Calculated properties

| crystal | case | functional | remark | result |
|---|---|---|---|---|
| hydroxyl-covered monoclinic HfO2(-111) with OH densities of 2.3 nm⁻² (terminal) and 2.3 nm⁻² (bridging) | C atom (in C12H30N4W; bonded to N and 3 C; C-N 1.51 Å, C-C 1.53 to 1.54 Å) of reacted W(NtBu)2(NMe2)2 (turned into C12H31N4OW (with OH from the slab, on Hf and O)), adsorbed at an areal density of 0.57/nm² | HSE06 ΔSCF on r2SCAN+rVV10 geometries | not checked against measurements; other products may be lower | core-level C 1s binding-energy shift (relative to C bonded to N and 3 C in gaseous W(NtBu)2(NMe2)2) -0.43 eV |
| initially bare bixbyite Y2O3(111) surface after replacement of 4.6 O/nm² with Br (2 Br per O replaced) | reaction O(surface) + 2 HBr(g) → 2 Br(surface) + H2O(g), 1.94 nm² surface cell | HSE06//r2SCAN+rVV10 | not checked against measurements; a rebuilt layer, which a real surface needn't reach | mean energy change of the reaction on going from zero to this coverage -2.24 eV; mean differential reaction energy over the coverage step from 3.1 per nm² to this coverage -1.02 eV |
| diamond(111) with each outermost C atom bearing one H | ordered monolayer of the alkene C8H8 (C-H* + R-CH=CH2 → C-CH2CH2R*, R = phenyl) | rev-vdW-DF2 | not checked against measurements; a small difference, which magnifies errors | incremental reaction energy per added molecule (3.65 → 4.56 nm⁻², negative if exothermic) -1.2 eV; incremental reaction energy per added molecule (4.56 → 5.21 nm⁻², negative if exothermic) 2.6 eV |
| fcc Ni | monovacancy neighboring a substitutional Au dopant, in the lowest-energy configuration along its migration path | DFT-PBEsol | - | on-site magnetic moment of the solute 0.0 μ_B; ΔM_tot (defective minus pristine cell) -1.4 μ_B |